DFT results

r²SCAN gives BrCsI<sub>3</sub>PbRb [Imm2] an average bond length from Rb to its 9 closest atoms of 4.106 Å.